Calculated properties

LuSc3O6 [R-3m] | DFT-r2SCAN | calculated band gap: 3.7 eV
In₃O₄ [R3m] | DFT-r2SCAN | calculated band gap: 0.4 eV
AlFeGe₂Sr [P3m1] | DFT-r2SCAN | calculated band gap: 0.1 eV
scandium(III) selenide (Sc₂Se₃) [Fddd] | G0W0 with spin-orbit coupling | calculated band gap: 1.9 eV [lab value: band gap = 2.13 eV]
MoS₈W [P1̄] | r²SCAN+D4 | calculated band gap: 1.3 eV
GeMnO₄Pb [Pnma] | r²SCAN+U+rVV10 | calculated band gap: 2.6 eV
Ac₂CrNiO₆ [C2/m] | r²SCAN+U | calculated band gap: 0.7 eV
As₈CoFeRu₂ [P2/m] | DFT-r2SCAN | calculated band gap: 0.0 eV
CuFe₂S₂Se₂Tl [P2] | DFT-HSE06 | calculated band gap: 1.6 eV
Cu₈Si [F4̄3m] | DFT-r2SCAN | calculated band gap: 0.0 eV
AsCrFMn [P4₂/nmc] | r²SCAN+rVV10 | calculated band gap: 0.0 eV
TcTe2O6 [I4cm] | DFT-r2SCAN | calculated band gap: 1.1 eV